HISS + transition-state theory with a kT/h prefactor run on O₂Si≡Si• centre near the SiO₂/Si(111) interface, 1.4 Å into the amorphous SiO2 from interface 1, total charge +1, reaction: Si-H → bare Si + H in a nearby bond (remark: one path at one site in one model; the same calculation in HSE06 missed its lab check) finished: log10 of the ZPE-corrected reverse rate constant in s⁻¹ at 125 °C = 6.4, log10 of the ZPE-corrected reverse rate constant in s⁻¹ at 400 °C = 9.3
HSE06 + transition-state theory with a kT/h prefactor run on a Ge dangling bond (backed by two Si and one Ge) near the interface of SiO2 on relaxed Si0.5Ge0.5(001), 0.5 Å into the Si0.5Ge0.5 from interface 2, total charge +1, reaction: Ge-H + H in a bond of the channel → bare Ge + H2 (remark: one path at one site in one model; this method missed its lab check) finished: log10 of the ZPE-corrected reverse rate constant in s⁻¹ at 125 °C = 2.6, log10 of the ZPE-corrected reverse rate constant in s⁻¹ at 400 °C = 7.0
HISS + transition-state theory with a kT/h prefactor run on C DB with three Si nearest neighbours near the interface of SiO₂/4H-SiC, polar faces, 0.8 Å into the 4H-SiC from interface 2, the C face, (000-1), of 4H-SiC against SiO2, total charge +1, reaction: C-H → bare C + H on a nearby anion (remark: one path at one site in one model; the products have a lower arrangement; the same calculation in HSE06 missed its lab check) finished: log10 of the ZPE-corrected reverse rate constant in s⁻¹ at 125 °C = 4.5, log10 of the ZPE-corrected reverse rate constant in s⁻¹ at 400 °C = 8.2
HISS + transition-state theory with a kT/h prefactor run on near-interface Si dangling bond with three O back-bonds at SiO₂/Si-strained Si₀.₇₅Ge₀.₂₅(110), 4.3 Å into the amorphous SiO2 from interface 2, total charge 0, reaction: Si-Cl + H2O → Si-OH + HCl (remark: one path at one site in one model; an end point may not be fully relaxed; not checked against measurements) finished: log10 of the ZPE-corrected reverse rate constant in s⁻¹ at 125 °C = 4.8, log10 of the ZPE-corrected reverse rate constant in s⁻¹ at 400 °C = 8.4
HSE06+D3(BJ) + transition-state theory with a kT/h prefactor run on an O vacancy near the interface of amorphous SiO2 on monolayer MoS2, 4.5 Å into the amorphous SiO2 from interface 1, total charge 0, reaction: Si-Si + H2O → Si-OH + H-Si (remark: one path at one site in one model; may include a change elsewhere in the stack; the products have a lower arrangement; not checked against measurements) finished: log10 of the ZPE-corrected reverse rate constant in s⁻¹ at 125 °C = -20.8, log10 of the ZPE-corrected reverse rate constant in s⁻¹ at 400 °C = -6.8
LC-ωPBE + transition-state theory with a kT/h prefactor run on near-interface Si dangling bond with three Si back-bonds at HfO₂/Si(001), 0.7 Å into the Si from interface 2, the lower (001) face of Si against HfO2, total charge 0, reaction: Si• + H2S → Si-SH + H (remark: one path at one site in one model; a route with other bond changes is lower; the released atom ends up bonded, not free; not checked against measurements) finished: log10 of the ZPE-corrected reverse rate constant in s⁻¹ at 125 °C = 3.3, log10 of the ZPE-corrected reverse rate constant in s⁻¹ at 400 °C = 7.5
HISS + transition-state theory with a kT/h prefactor run on O vacancy near the interface in HfO₂/SiO₂/Si(110), 4.8 Å into the amorphous HfO2 from interface 2, the first interface of SiO2 with HfO2, total charge +1, reaction: H in the O vacancy → the vacancy + H on a nearby anion (remark: one path at one site in one model; the products have a lower arrangement; not checked against measurements) finished: log10 of the ZPE-corrected reverse rate constant in s⁻¹ at 125 °C = 10.1, log10 of the ZPE-corrected reverse rate constant in s⁻¹ at 400 °C = 11.5
r2SCAN+rVV10 + transition-state theory with a kT/h prefactor run on a Ge dangling bond (backed by two Ge and one Si) near the interface of SiO2 on relaxed Si0.25Ge0.75(001), 0.5 Å into the Si0.25Ge0.75 from interface 2, total charge 0, reaction: Ge• + H2O → Ge-OH + H (remark: one path at one site in one model; the bonds that change differ from those named; the released atom ends up bonded, not free; may include a change elsewhere in the stack; not checked against measurements) finished: log10 of the ZPE-corrected reverse rate constant in s⁻¹ at 125 °C = 4.4, log10 of the ZPE-corrected reverse rate constant in s⁻¹ at 400 °C = 8.1